DFT results

formula; space group; case; method; result
hexagonal Au₉BiGa₂; P6/mmm; Si_Ga center, site fraction 1/6; r2SCAN+D3(BJ)-ATM; electronic density of states near the Fermi level (within about 0.4 eV) 0.289 states/eV per atom
orthorhombic Co₂Ga₈Mn; Cmmm; -; DFT-r2SCAN; "electronic density of states near the Fermi level (within about 0.4 eV) 0.435 states/eV per atom; spin polarisation near the Fermi level -11.77 %; maximum local spin moment 2.432 μ_B"